We ran r²SCAN-D4//ωB97X-D3(BJ) on TiCl2(OH)(g) dissociating to TiCl2(g) and OH(g) (remark: not checked against measurements) and found that its bond dissociation energy at 0 K is 5.04 eV.